First-principles data

We ran RPBE on the Hf solute–vacancy exchange jump into a neighboring Ag site of Ag (Fm-3m) (hop length 2.9 Å, hop vector (0, 0.5, 0.5) in units of the lattice vectors a, b, c) (remark: not checked against measurements) and found that its saddle-point energy relative to the initial state is 0.66 eV.